Calculated properties

(0001) face of β-Si$_3$N$_4$ bearing 6.0 NH$_2$ and 6.0 NH per 100 Å², reaction N-Ti(NMe2)3* + NH3 + NH3 → N-Ti(NH2)(NMe2)2* + HNMe2 + NH3 (co-reactant's ligand exchange; following N-H* + Ti(NMe2)4 → N-Ti(NMe2)3* + HNMe2; the grafted Ti is bonded to one NH of the surface), 1.50 nm² supercell; rev-vdW-DF2//r²SCAN+rVV10 (remark: r2SCAN+rVV10 missed its lab check on barriers); energy barrier relative to the adsorbed reactants 0.93 eV; E(TS) − E(separated reactants) 0.32 eV; activation barrier for the reverse reaction, starting from the adsorbed products 0.53 eV; effective activation barrier E$_{eff}$ (maximum height of any state above any preceding state, desorption included) 0.93 eV
hydroxylated monoclinic ZrO2(-111), with 4.5 bridging OH per nm², surface Zr atom (bonded to 6 O, and to C of the adsorbate; 1.2 Å below the adsorbate-free surface's top heavy atom) beside the adsorbed product of the step O-Zr(NMe2)3* → O-Zr(NMe2)(NMeCH2)* + HNMe2 (earlier: Zr(NMe2)4 binds at O-H and loses NMe2 as HNMe2), coverage 0.75 per nm²; HSE06 ΔSCF on r²SCAN+rVV10 geometries (remark: its lab check passed, but had no case like this; the product may have lower forms; less sure for a transition metal in a compound); ΔBE(Zr 3d5/2) vs. the substrate peak 0.03 eV
amorphous multicomponent oxide with In, Ga and Zn cations in a mole ratio of 3:1:1, O atom (bonded to 2 In and 1 Zn; 2.31 Å from the defect) at an O vacancy holding one H (charge +1; as H on metal; the missing O was bonded to 2 In and 2 Zn; nearest metals Zn at 1.5 Å, In at 2.2 Å, In at 2.3 Å, Zn at 2.3 Å and Zn at 3.4 Å); DFT (r2SCAN) (remark: such values missed their lab check; a learned potential made the glass); ¹⁷O quadrupole coupling constant (C_Q) 5.09 MHz; EFG asymmetry parameter η 0.36
amorphous multicomponent oxide with In, Ga and Zn cations in a mole ratio of 3:2:1, O atom (neighbours Ga at 1.94 Å (which has 5 O), Zn at 1.94 Å (4 O), In at 2.03 Å (5 O)), defect-free, melt-quenched sample 3, broadened by 1 eV, energy scale aligned to the experimental peak of ZnO; r²SCAN with a full core hole (remark: not checked against measurements; a learned potential made the glass); O K-edge XAS peak cross-section (1st of 3 peaks) 1.18 Mb; oxygen K-edge photoabsorption cross section at peak 2 of 3 0.68 Mb; maximum cross-section of the 3rd of 3 peaks in the O K-edge absorption spectrum 0.63 Mb
amorphous multicomponent oxide with In, Ga and Zn cations in a mole ratio of 5:1:6, O atom (bonded to 1 In, 1 Ga and 1 Zn; to 2 In, 1 Ga and 1 Zn without the defect; 3.69 Å from the defect) at interstitial H (charge -1; as a hydroxyl; nearest metals Zn at 2.6 Å, In at 2.7 Å, Ga at 2.8 Å, In at 2.9 Å and In at 2.9 Å); DFT (r2SCAN) (remark: such values missed their lab check; a learned potential made the glass; it may ionize in a larger cell; metals trap two of the electrons, and in HSE06 such forms are almost never as stable as charge +1); ¹⁷O quadrupole coupling constant (C_Q) 3.53 MHz; EFG asymmetry parameter η 0.64
Al$_3$O$_3$N with an amorphous structure, one Kr atom, most favorable site in one cell, center to nearest glass atom 1.56 Å before insertion, shortest contact after insertion 2.78 Å for Kr–O, no thermal motion; r²SCAN+rVV10 (remark: a learned potential made the glass; bonds of the glass change); harmonic wavenumber ν̃ of the highest-frequency guest mode in a rigid glass matrix 170 cm⁻¹; rigid-host harmonic frequency ω of guest mode 2 (in descending order of frequency) 150 cm⁻¹; harmonic vibrational frequency of the guest's 3rd highest mode with the glass atoms frozen 130 cm⁻¹
Hf–O bond cleavage in Hf(OH)F$_2$-OHf(OH)$_3$ (a cluster model of HfO$_2$) by H$_3$PO$_4$ in aqueous solution, extra explicit waters: 3, etchant: 1 M, path: new group binds to the metal first; r²SCAN-D4/SMD//B3LYP-D4 (remark: this method missed its lab check; in ωB97M-V/SMD it lies below a neighboring minimum, so is no barrier from that side; includes the metal's uptake of water; the metal may hold too few waters; forms with a further bridge, which can be much lower, were left out); Gibbs free energy of the second transition state (H transfer) relative to the separated reactants at 25 °C -132.8 kJ mol⁻¹
W thermal ALD on W(110) with WO$_2$Cl$_2$ as the precursor and Zn(C$_2$H$_5$)$_2$ as the co-reactant, doses: 10 Pa for 2 s then 100 Pa for 10 s, with 5 s purges; a mean-field microkinetic model on rev-vdW-DF2 (worse than guessing on published processes) (remark: this model missed its lab check; saturation is unsure, as dense layers rebuild the surface; no growth of W, with solid C favoured; that may be false, as this functional puts deposition too far uphill); net growth per cycle (GPC) of W at 100 °C 0.00 atoms/nm²; net growth per cycle (GPC) of W at 300 °C 0.00 atoms/nm²